Calculated properties

PBE gives Ge3 Ni4 Pt4 Sn5 in Pm (remark: doubtful: it includes the strain energy of another functional's geometry) a formation energy of -0.3 eV per atom.

When NaBr (Fm-3m) is measured, the static permittivity is 6.38. PBEsol predicts that rock-salt NaBr has a static dielectric constant of 7.

PBEsol predicts that Ti2Rh5Cu2Al5 in P4mm has a volume of 13 Å³ per atom.

CHGNet 0.3.0 (machine-learned potential) gives ordered Ge0.25Si0.75 in P3m1 a volume of 21 Å³ per atom.